Simulation summary

monoclinic ordered TiGe0.5Si1.5 (C2) (+0.75% [100]/[010] shear strain) was studied in DFT-PBE, where its mean density of states in a window of roughly ±0.2 eV centred on EF equals 0.377 states/eV per atom, its energy relative to the unstrained structure equals 0.275 meV/atom and its τ equals 0.798 GPa. Within mBJ, Sr2SnS4 (Ama2) (+1.2% biaxial strain in the (010) plane) is found to have a calculated Eg of 3.40 eV.